Calculated properties

Calculations on a surface Hf atom (bonded to 6 O, and to N of the adsorbate; 1.9 Å below the adsorbate-free surface's top heavy atom) beside the adsorbed product of the step O-H* + SiH(NMe2)3 → O-SiH(NMe2)2* + HNMe2 on hydroxylated m-HfO2(-111) with 2.3 terminal OH, 2.3 bridging OH and 2.3 H2O per nm² (coverage 0.76 × 10¹⁴ cm⁻²) with PBEsol ΔSCF on r2SCAN+rVV10 geometries (remark: its lab check passed, but had no case like this; the product may have lower forms; less sure for a transition metal in a compound) yield an E_B(Hf 4f7/2) − E_B(substrate Hf 4f7/2) of 0.16 eV. With PBEsol on HSE06 geometries, we obtain for the magnesium-sulfur pair (MgSi–SO) in alpha-quartz silica (space group P3221, #154) (charge -1, spin 1/2, about C1 symmetry, nucleus: Mg with 3 O at 1.83 to 1.89 Å and 1 S at 2.53 Å, part of the defect, 2.53 Å from the atom with the most spin) (remark: the isotropic part lacks core polarization) a ²⁵Mg isotropic hyperfine coupling constant of 1.40 MHz and an anisotropic ²⁵Mg hyperfine coupling constant b (A∥ = a + 2b) of -0.11 MHz. Calculations on the reaction Al(acac)* + F* + Hacac(g) → Al(acac)2* + HF(g) at a top Al atom (originally bonded to 6 F) on α-AlF3(01-12) at its sixfold site (1.92 nm² cell) with ωB97M-V//r2SCAN+rVV10 (remark: not checked against measurements; a state may be metastable) yield a reaction energy ΔE for taking up the ligand of -0.26 eV. With r2SCAN+rVV10, we obtain for the band of the antisymmetric stretch of H bonded to B and Ge (one mode per cell) at the reacting site after the step B2H6(g) → BH3* + BH3(g) (at two bonded surface atoms (bare Ge and bare Ge)) on otherwise H-terminated Si(110) (1.3 nm² surface cell) (remark: the product may have lower forms) a harm. freq. of 1389 cm-1 and a harmonic wavenumber with deuterium substituted for hydrogen of 986 cm-1. Calculations on cadmium on the germanium site (CdGe) in rutile germanium dioxide (space group P42/mnm, #136) (N↑ − N↓ equivalent to 1 μB at q = -1 and 0 μB at q = -2) with HSE06 (remark: such values missed their lab check) yield a luminescence band width at 0 K for capture of an electron by the defect with charge -1 of 0.58 eV and a FWHM at 0 K of the luminescence from hole capture by a centre of charge -2 of 0.54 eV. With optB86b-vdW on r2SCAN geometries, we obtain for osmium in an interstitial position (Os(i)) in TaN (tantalum nitride) (space group P-6m2, #187) (remark: not checked against measurements) an E_sol(Os) vs. bulk Os of 12.80 eV. Calculations on an O atom (in C2CoO2; bonded to C; one of 2 alike) of the adsorbed product of the step O-H* + CoCp(CO)2 → O-Co(CO)2* + CpH on (0001)-oriented α-Al2O3 with its surface hydroxylated to 15.3 bridging OH per nm² (coverage 0.73 × 10¹⁴ cm⁻²) with r2SCAN+rVV10 (remark: the product may have lower forms) yield a length of the O–C bond of 1.15 angstrom and a z coordinate relative to the highest non-hydrogen atom of the slab without adsorbate of 3.5 angstrom. Calculations on S solute atom at the [1-10]-axis Σ11 symmetric tilt CSL boundary on the (113) plane of fcc Ag (0.70 nm² per solute atom) with RPBE (remark: only its sign in r2SCAN was checked against measurements) yield a solute-induced change in the work of separation per solute atom in the Rice-Wang model, solute staying where cleavage leaves it (negative = embrittling) of -0.82 eV. With harmonic transition-state theory on r2SCAN+rVV10//rev-vdW-DF2, we obtain for the reaction Ru(hfac)2(CO)2* → Ru(hfac)(CO)2* + hfac* on Ru(0001) precovered with 15.7 Zn per nm² (1.59 nm² cell, hfac: hexafluoroacetylacetonate) (remark: the same calculation in rev-vdW-DF2 missed its lab check on clean surfaces' barriers; DFT didn't follow the whole path; may be too fast, as any rise to the separated fragments isn't counted) a 200 °C forward rate constant, log10(k/s⁻¹) of 3.3, a 300 °C forward rate constant, log10(k/s⁻¹) of 5.1, a 400 °C forward rate constant, log10(k/s⁻¹) of 6.3 and a log10 of the reactive sticking probability at 300 °C of -8.3. Calculations on lone Cs atom on a substrate-free pristine GaSe single layer (at the relaxed adatom position) with r2SCAN+rVV10 (remark: this method missed its lab check) yield an absolute out-of-plane displacement from the sheet mid-plane of 5.16 angstrom. Calculations on titanium on the boron site (TiB) in c-boron nitride (charge 0, spin 1/2, about D2d symmetry, nucleus: B with 4 N at 1.52 to 1.58 Å, 2.62 Å from the atom with the most spin, mean of 8 alike) with HSE06 yield a C_Q(¹¹B) of 0.40 MHz, an electric field gradient asymmetry parameter of 0.34, an integrated spin magnetization in the atom's Voronoi volume of 0.008 electrons, a spin-up minus spin-down s occupation in the atom's PAW sphere of 0.002 electrons and a N_p↑ − N_p↓ in the atom's PAW sphere of 0.004 electrons. Calculations on Si2Cl6 on IrSi(011) (axes b < a < c), Si termination, precovered with 7.6 Si per nm² (supercell area of 1.57 nm²) with r2SCAN+rVV10//rev-vdW-DF2 (remark: the same calculation in rev-vdW-DF2 missed its lab check on clean surfaces) yield an E_ads (negative if bound) of -0.61 eV and a change in adsorption energy relative to the clean surface (positive = weaker binding) of 0.05 eV. Calculations on an O atom (neighbours Ga at 2.09 Å (which has 5 O), In at 2.12 Å (5 O), In at 2.13 Å (6 O), In at 2.24 Å (6 O)) in non-crystalline In–Ga–Zn oxide with [In]:[Ga]:[Zn] = 3:2:1 (undefected host, quenched structure no. 4, broadening width 1 eV, energies corrected to reproduce the experimental peak in ZnO) with r2SCAN with half a core hole (remark: not checked against measurements; a learned potential made the glass) yield an oxygen K-edge photoabsorption cross section at peak 1 of 2 of 1.29 Mb and an oxygen K-edge photoabsorption cross section at peak 2 of 2 of 1.18 Mb. With r2SCAN+rVV10 with HSE06 band edges, we obtain for bismuth on the cadmium site (BiCd) in Mg3CdTe4 (space group P-43m, #215) (ordered alloy, under the most favorable growth conditions for the defect, Δμ_Bi = 0 eV and Δμ_Cd = -0.59 eV relative to the elemental phases) (remark: not checked against measurements) a formation energy with the Fermi level at midgap of 1.03 eV. With optB88-vdW//rev-vdW-DF2, we obtain for SiH2I2(ads) → SiH2I(ads) + I(ads) on Si-terminated NiSi2(111) at an I precoverage of 6.1 nm⁻² (supercell area of 1.15 nm²) (remark: not checked against measurements) an energy of reaction with all species adsorbed separately of 0.15 eV. Calculations on an MFM capacitor at V = 0 (film: Pca21 Hf0.5Zr0.5O2 (001), both electrodes: ZrB2 (0001) with Zr termination) (thickness = 8 cation planes, ordered alloy configuration, misfit strain applied to the AlB2-type ZrB2 electrodes, abrupt interfaces and a single domain assumed, polarization w.r.t. nonpolar cubic fluorite) with RPBE on r2SCAN+rVV10 geometries (remark: the same calculation in r2SCAN+rVV10 missed its lab check; includes any change in the interface's bonding) yield an electron barrier with polarization pointing away from the electrode minus that with it pointing toward the electrode of 0.66 eV.